Calculated properties

amorphous InGaO_x (In/Ga = 2/1), In atom (bonded to 6 O at 2.08 to 2.47 Å), defect-free, melt-quenched sample 4 | LAK on r2SCAN geometries (remark: such values missed their lab check, which had only other elements; a learned potential made the glass; the sign means little, as η is near 1) | ¹¹⁵In quadrupolar coupling constant C_Q: 274 MHz
thermal ALD of Ni2Al3 on Al-terminated Ni2Al3(10-11) from Ni(acac)2, then Al(CH3)3, then H2, doses: 10 Pa for 2 s then 100 Pa for 10 s then 100 Pa for 10 s, with 5 s purges, acac: acetylacetonate | a mean-field microkinetic model on r2SCAN+rVV10//rev-vdW-DF2 (worse than guessing on published processes) (remark: this model missed its lab check; the precursor already loosens a ligand as it lands; the model has no sink for the precursor's carbon, so any that stays limits growth; saturation is unsure, as dense layers rebuild the surface; no growth of Ni2Al3, with solid Al2O3 favoured; that may be false, as this functional puts deposition too far uphill) | net number of Al atoms deposited per unit area per cycle at 100 °C: 0.00 atoms/nm² | net number of Ni atoms deposited per unit area per cycle at 100 °C: 0.00 atoms/nm²